{"formula": "(101) surface of α-cristobalite SiO2 with a single-silanol density of 4.9 nm⁻²", "case": "etch step (*O)SiCl3 + Cl2(g) → *OCl + SiCl4(g) (Cl2 breaking the last Si-O back bond; once the site has reacted with 2 HCl), 1.63 nm² supercell", "xc": "HSE06-D3(BJ)//r2SCAN+rVV10 with a CCSD(T) cluster correction", "remark": "r2SCAN+rVV10 missed its lab check on barriers; a lower path may exist", "activation barrier (from the adsorbed state) [eV]": 3.40, "transition-state energy (relative to the separated reactants) [eV]": 3.12, "reverse barrier (from the adsorbed products) [eV]": 1.86, "overall barrier (largest rise from any state to a later one, desorption included) [eV]": 3.40}